First-principles data

| compound | method | remark | minimum bond length from adsorbed-species fluorine to surface tungsten [Å] | minimum bond length from adsorbed-species carbon to surface tungsten [Å] | maximum F-C bond length within the adsorbate [Å] |
|---|---|---|---|---|---|
| CF2(ads) on W(110) | rev-vdW-DF2 | some starts fell apart, so it may be short-lived | 2.43 | 2.05 | 1.43 |